Simulation summary

We ran detailed balance with unit sticking on r2SCAN+rVV10//rev-vdW-DF2 on CH3CH(CH3)NC(CH3)NC(CH3)CH3 on Al/Ni-terminated NiAl(110) (remark: the same calculation in rev-vdW-DF2 missed its lab check on binding energies) and found that its log₁₀ of the desorption rate coefficient in s⁻¹ at 200 °C is 0.7, its log₁₀ of the desorption rate coefficient in s⁻¹ at 300 °C is 4.2 and its log₁₀ of the desorption rate coefficient in s⁻¹ at 400 °C is 6.6.

We ran detailed balance with unit sticking on optB88-vdW//rev-vdW-DF2 on CH4 adsorbed on the Mo (111) facet (remark: the same calculation in rev-vdW-DF2 missed its lab check on binding energies) and found that its log₁₀ of the desorption rate coefficient in s⁻¹ at 200 °C is 11.1, its log₁₀ of the desorption rate coefficient in s⁻¹ at 300 °C is 11.3 and its log₁₀ of the desorption rate coefficient in s⁻¹ at 400 °C is 11.4.

We ran detailed balance with unit sticking on optB88-vdW//rev-vdW-DF2 on H2O(ads) on the mixed Mo–Si termination of tetragonal MoSi2(110) (remark: the same calculation in rev-vdW-DF2 missed its lab check on binding energies) and found that its log₁₀ of the desorption rate coefficient in s⁻¹ at 200 °C is 8.1, its log₁₀ of the desorption rate coefficient in s⁻¹ at 300 °C is 9.3 and its log₁₀ of the desorption rate coefficient in s⁻¹ at 400 °C is 10.0.

When AlH2(acac) adsorbed on Al-terminated RuAl(100) (acac: acetylacetonate) is calculated with detailed balance with unit sticking on optB88-vdW//rev-vdW-DF2 (remark: the same calculation in rev-vdW-DF2 missed its lab check on binding energies), the log₁₀ of the desorption rate coefficient in s⁻¹ at 200 °C is -11.2, the log₁₀ of the desorption rate coefficient in s⁻¹ at 300 °C is -5.6 and the log₁₀ of the desorption rate coefficient in s⁻¹ at 400 °C is -1.7.

We ran detailed balance with unit sticking on optB88-vdW//rev-vdW-DF2 on NO adsorbed on the Si-terminated NiSi2(111) surface (remark: the same calculation in rev-vdW-DF2 missed its lab check on binding energies; the surface itself rearranges) and found that its log₁₀ of the desorption rate coefficient in s⁻¹ at 200 °C is -1.0, its log₁₀ of the desorption rate coefficient in s⁻¹ at 300 °C is 2.2 and its log₁₀ of the desorption rate coefficient in s⁻¹ at 400 °C is 4.4.

We ran detailed balance with unit sticking on r2SCAN+rVV10//rev-vdW-DF2 on Nb(CH3)3Cl2 adsorbed on the Si-terminated NbSi2(10-12) surface (remark: the same calculation in rev-vdW-DF2 missed its lab check on binding energies) and found that its log₁₀ of the desorption rate coefficient in s⁻¹ at 200 °C is 4.4, its log₁₀ of the desorption rate coefficient in s⁻¹ at 300 °C is 7.4 and its log₁₀ of the desorption rate coefficient in s⁻¹ at 400 °C is 9.4.

When CH3Br on N/Ti-terminated TiN(100) is calculated with detailed balance with unit sticking on rev-vdW-DF2 (remark: this method missed its lab check on binding energies), the log₁₀ of the desorption rate coefficient in s⁻¹ at 200 °C is 10.4, the log₁₀ of the desorption rate coefficient in s⁻¹ at 300 °C is 11.1 and the log₁₀ of the desorption rate coefficient in s⁻¹ at 400 °C is 11.6.

When SiH3CH3 on (010)-oriented ScSi with a mixed Sc/Si terminating layer (crystal axes chosen so that c < a < b) is calculated with detailed balance with unit sticking on rev-vdW-DF2 (remark: this method missed its lab check on binding energies), the log₁₀ of the desorption rate coefficient in s⁻¹ at 200 °C is 4.4, the log₁₀ of the desorption rate coefficient in s⁻¹ at 300 °C is 6.4 and the log₁₀ of the desorption rate coefficient in s⁻¹ at 400 °C is 7.7.